Calculated properties

TiN [P63/mmc], started as wurtzite; MACE-MPA-0 (machine-learned potential); total energy with respect to the NaCl-type structure: 131.5 meV/atom
strontium monoxide [P6_3/mmc, hexagonal]; r²SCAN; total energy with respect to the NaCl-type structure: 86.31 meV/atom